Computed values

Task: estimate the optB88-vdW//rev-vdW-DF2 result for ZrCl adsorbate on D0₂₃-type ZrAl₃(110), Al termination (remark: the same calculation in rev-vdW-DF2 missed its lab check).
Answer: ΔEf (vs. Zr(s), HCl(g), H₂(g)) -2.12 eV

Q: What does LC-ωPBE-D3(BJ)/SMD//B3LYP-D4 give for the aqueous cleavage of the B-O bond of B(OH)2-OPO(OH)2 (a cluster model of borophosphosilicate glass) by H3PO4 (3 further explicit waters, etchant at 1 mol/L, associative path) (remark: this method missed its lab check)?
A: The ΔG of the product complex vs. separated reactants (25 °C) is -1.6 kJ mol⁻¹.

Q: What does rev-vdW-DF2 give for the band of the Si-O stretch of OH bonded to Si (the lower in wavenumber of 2 such; 2 modes per cell) at the reacting site after the step O-Ru(C5H5)(CO)2* + H2O → O-Ru(OH)(CO)2* + CpH (earlier: RuCpEt(CO)2 binds at O-H and loses Et as C2H6) on hydroxylated α-cristobalite SiO₂(101) (single silanols, 4.9 OH/nm²) (simulation cell of 1.6 nm²) (remark: the product may have lower forms)?
A: The bond length averaged over the stretching bonds is 1.639 Å.

Task: estimate the r2SCAN-D4//ωB97X-D3(BJ) result for the homogeneous gas reaction in which Ta(CH₃O)₅ and SiH₂Cl₂ swap ligands to yield Ta(CH₃O)₄Cl and SiH₂ClOCH₃ (remark: not checked against measurements).
Answer: enthalpy change at 298 K from the separated reactants to the singlet activated complex of step 2 of 2 -34.3 kJ mol⁻¹

Q: What does GGA-PBEsol give for amorphous Mo30Si45C25 (melt-quenched) (remark: some light atoms bonded to each other; a learned potential made the glass)?
A: The minimum C–C nearest-neighbour separation is 1.38 Å, the closest C···Mo contact is 1.98 Å, the closest C···Si contact is 1.80 Å, the minimum Mo–Mo nearest-neighbour separation is 2.66 Å, the closest Mo···Si contact is 2.36 Å and the minimum Si–Si nearest-neighbour separation is 2.34 Å.

Q: What does optB88-vdW//rev-vdW-DF2 give for SiH₂Cl₂ adsorbed on the PF₃-precovered Si-terminated CoSi₂(111) surface (1.8 PF₃/nm²) (A = 1.12 nm²) (remark: the same calculation in rev-vdW-DF2 missed its lab check on clean surfaces)?
A: The E_ads (negative if bound) is -0.55 eV and the adsorption energy relative to that on the clean surface (positive = destabilized) is -0.10 eV.

Task: estimate the HSE result for the Y_Ge-Si_Ge associate in quartz-type germanium oxide (charge 0, spin 1/2, about C1 symmetry, nucleus: O with 1 Ge at 1.80 Å and 1 Y at 2.48 Å, with the most spin) (remark: a lower, rearranged state exists).
Answer: Fermi contact hyperfine coupling a_iso of ¹⁷O -44.8 MHz, ¹⁷O anisotropic hfi parameter (A∥ − a)/2 -135 MHz, ¹⁷O quadrupolar coupling constant CQ -14.2 MHz, EFG asymmetry (Vxx − Vyy)/Vzz 0.81, net spin within the atom's Voronoi cell 0.926 electrons and s-orbital spin population in the atom's PAW sphere 0.012 electrons

Q: What does r²SCAN give for the point defect Arᵢ in Pd (palladium) [Fm3̄m] (alternative low-energy site, Ar coordinated by 6 Pd, host Pd displaced off lattice sites, 1.38 Å from the nearest ideal Pd site) (remark: run without spin, though r2SCAN would give the crystal moments)?
A: The ħω_min of the three Ar normal modes (frozen host) is 19 meV, the Ar LVM energy (middle of 3 modes, fixed host) is 21 meV and the vibrational quantum hν of Ar in a rigid host (stiffest of three modes) is 49 meV.

Q: What does G0W0@ωB97X-D3(BJ)//ωB97X-D3(BJ) give for gaseous MgCl(NEtMe) (name: chloro(ethylmethylamido)magnesium) (remark: not checked against measurements)?
A: The IE of occupied level 8, numbered from the top with degenerate levels merged is 14.5 eV, the IE of occupied level 9, numbered from the top with degenerate levels merged is 15.1 eV, the IE of occupied level 10, numbered from the top with degenerate levels merged is 15.9 eV, the IE of occupied level 11, numbered from the top with degenerate levels merged is 16.3 eV, the IE of occupied level 12, numbered from the top with degenerate levels merged is 19.5 eV and the IE of occupied level 13, numbered from the top with degenerate levels merged is 21.5 eV.

Q: What does RPBE give for a single Al adatom at an A step (with a square microfacet) of Co(0001)?
A: The nearest-neighbour distance to Co at the foot of the step is 2.46 Å, the Bader partial charge at the base of the step is 0.96 e and the Hirshfeld local magnetic moment magnitude at the bottom of the step is 0.13 μ_B.

Q: What does r2SCAN+rVV10 on rev-vdW-DF2 geometries give for an ordered monolayer of the alcohol C12H26O (R-OH → RO* + ½ H2, R = dodecyl) on pristine RuAl(110) (3.19 × 10¹⁴ molecules/cm², 2 per cell) (remark: this kind of calculation missed its lab check; r2SCAN+rVV10's magnetism here may be an artefact; such changes were mostly too negative)?
A: The work function shift ΔΦ on coating is -1.69 eV.

Q: What does r2SCAN+rVV10//rev-vdW-DF2 give for the elementary step AlH₃Cl* + * → AlH₃* + Cl* on Ni₂Al₃(101̄1) with Al termination (remark: the same calculation in rev-vdW-DF2 missed its lab check)?
A: The activation energy from the adsorbed reactant is 0.37 eV.

Task: estimate the PBEsol on HSE06 geometries result for the point defect Ti_Zr in monoclinic zirconium oxide [P2₁/c] (charge -1, spin 1/2, about C1 symmetry, nucleus: Ti with 7 O at 2.03 to 2.34 Å, part of the defect and with the most spin).
Answer: net spin within the atom's Voronoi cell 0.788 electrons

Task: estimate the transition-state theory on HSE06-D3(BJ)//r2SCAN+rVV10 result for the etch step (*Ge)2(*GeH)Ge(OH) + HF(g) → (*Ge)2GeF(OH) + *GeH2 (HF breaking the Ge-Ge dimer bond) on Ge(100)-2×1 with the dangling bond of every dimer atom saturated by one H (in-plane cell area of 1.28 nm²) (remark: r2SCAN+rVV10 missed its lab check on barriers).
Answer: log10(r/s⁻¹) for barrier crossing per vacant site from the gas at 1 Torr and 25 °C -13.8, log10(r/s⁻¹) for barrier crossing per vacant site from the gas at 1 Torr and 250 °C -6.7, log10(r/s⁻¹) for barrier crossing per vacant site from the gas at 1 Torr and 600 °C -2.8, decadic logarithm of the barrier-crossing rate constant in s⁻¹ from the adsorbed state at 25 °C -13.1, decadic logarithm of the barrier-crossing rate constant in s⁻¹ from the adsorbed state at 250 °C -1.9 and decadic logarithm of the barrier-crossing rate constant in s⁻¹ from the adsorbed state at 600 °C 4.0

Q: What does optB88-vdW//rev-vdW-DF2 give for SiBr₂I/MoSi₂(110) (tetragonal phase, Mo/Si-terminated) (remark: the same calculation in rev-vdW-DF2 missed its lab check)?
A: The formation energy relative to HBr(g), SiH₄(g), HI(g) and H₂(g) is -4.75 eV.

Q: What does PBEsol ΔSCF on r2SCAN+rVV10 geometries give for a C atom (in CH3; bonded to 3 H, and to Pt of the surface; one of 3 alike) of the adsorbed product of the step AlMe2* → AlMe* + Me* (earlier: AlMe3 monomer dissociates at its bond to Me) on Pt(111) (clean surface) (surface coverage 0.94 nm⁻²) (remark: not checked against measurements; one Me had left the Al atom beforehand, which the equation doesn't show; the program warned about the relaxation's electronic state; the product may have lower forms)?
A: The C 1s CLS (reference: C bonded to 3 H and Al in TMAl gas, WF of the adsorbate-free surface added) is -0.76 eV.